(0001) MgHf2Rh4Zn surface (R-3m, no. 166), terminated by a half-occupied layer of Mg over Rh by r²SCAN => displacement of surface magnesium atoms away from the middle of the slab 0.06 Å
As2SeS2 (P2_1/c, no. 14), S_i center, in the growth that favours it most by r²SCAN+rVV10 with HSE06 band edges => charge-state +2 formation energy (EF at the VB maximum) 0.45 eV, charge-state +1 formation energy (EF at the VB maximum) 0.59 eV, charge-state 0 formation energy (EF at the VB maximum) 0.81 eV, charge-state -2 formation energy (EF at the VB maximum) 4.73 eV
zinc-blende ZnSe, H_i center by HSE => (+1/-1) level relative to the valence band maximum 1.71 eV, (+1/-1) level's depth below the conduction band minimum 0.70 eV
(0001) SbS surface (P-3m1, no. 164), terminated by S over Sb, S, Sb, S and Sb by r²SCAN+rVV10 => surface formation energy 0.15 J/m2